Calculated properties

GaAs, vacancy on the Ga sublattice paired with a Se substitutional on As, charge -1, spin 1/2, about Cs symmetry, nucleus: As with 4 Ga at 2.45 to 2.49 Å, 4.17 Å from the atom with the most spin, mean of 2 alike by hybrid DFT (HSE06) (remark: probably depends on the cell's size) -> quadrupole coupling eQVzz/h of ⁷⁵As 15.4 MHz, field-gradient asymmetry η 0.69, net spin on the atom (in its Voronoi cell) 0.041 electrons, net s spin on the atom (in its PAW sphere) 0.001 electrons, net p spin on the atom (in its PAW sphere) 0.024 electrons